First-principles data

## Sn2Hf2CaLi (P-4m2), (001) surface
PBE results
specific surface energy: 0.57 J/m²

## Rh3Th (Pm-3m), (100) surface
r²SCAN+rVV10 results
specific surface energy: 2.43 J/m²

## defect chalcopyrite Ga2HgS4, (100) surface
r²SCAN+rVV10 results
specific surface energy: 0.61 J/m²

## Th (Fm-3m), (100) surface
PBE results
specific surface energy: 1.14 J/m²

## CaHf3Pd2 (P4/mmm), (001) surface
r2SCAN results
specific surface energy: 0.95 J/m²

## TcNb (Pm-3m), (211) surface
PBE results
specific surface energy: 2.85 J/m²

## Ni12RaB6 (Cmc21), (110) surface, spin-paired calculation
r2SCAN results
specific surface energy: 1.95 J/m²

## B19 WIr (Pmma), (101) surface
PBE results
specific surface energy: 3.24 J/m²

## BaRh4Al2P2 (I4/mmm), (001) surface, another cut
r2SCAN results
specific surface energy: 0.87 J/m²

## Sn4IrLi (I4/mcm), (001) surface, alternative termination
PBE results
specific surface energy: 0.53 J/m²

## IrLa (P4/mmm), (110) surface
r²SCAN+rVV10 results
specific surface energy: 1.18 J/m²

## Be2Hf (P6/mmm), (0001) surface
r2SCAN results
specific surface energy: 2.49 J/m²

## SnPtTh2Ge2 (Imm2), (103) surface
r²SCAN+rVV10 results
specific surface energy: 1.14 J/m²

## La3Mg3Ni2Al (P-62m), (10-10) surface, no spin
r2SCAN results
specific surface energy: 0.92 J/m²

## Zn5Cu2Pt13 (P4/mmm), (001) surface
r2SCAN results
specific surface energy: 1.88 J/m²

## NbGeAs (P4/nmm), (001) surface
r2SCAN results
specific surface energy: 0.98 J/m²

## TcWNb2 (Fm-3m), (111) surface
r²SCAN+rVV10 results
specific surface energy: 3.52 J/m²

## La2Fe (P42/mnm), (210) surface, no spin
PBE results
specific surface energy: 0.59 J/m²

## Pt2Al (Fm-3m), (110) surface
PBE results
specific surface energy: 1.65 J/m²

## Rh5Y (P6/mmm), (10-10) surface
r²SCAN+rVV10 results
specific surface energy: 2.22 J/m²

## Pt3P2 (Ibam), (101) surface
r2SCAN results
specific surface energy: 1.15 J/m²

## TiP2 (Pnma), (102) surface
r2SCAN results
specific surface energy: 1.25 J/m²

## TiGeSe (P4/nmm), (001) surface
r2SCAN results
specific surface energy: 0.28 J/m²

## Pt4Er3 (R-3), (41-50) surface
r2SCAN results
specific surface energy: 1.38 J/m²

## RhSeF (C2/m), (100) surface
r²SCAN+rVV10 results
specific surface energy: 0.20 J/m²

## Be2IrB2 (I4/mmm), (101) surface
PBE results
specific surface energy: 0.93 J/m²

## Sc2Ru (I4/mmm), (001) surface
PBE results
specific surface energy: 0.80 J/m²

## AlAu6Mo2C (Pmm2), (010) surface
r2SCAN results
specific surface energy: 0.80 J/m²

## Rh2CeSi2 (I4/mmm), (001) surface
PBE results
specific surface energy: 1.51 J/m²

## ZrPSe (P4/nmm), (001) surface
r²SCAN+rVV10 results
specific surface energy: 0.22 J/m²

## Al3BO6 (P21), (001) surface
r2SCAN results
specific surface energy: 0.70 J/m²

## BePt (Cmcm), (021) surface
PBE results
specific surface energy: 1.67 J/m²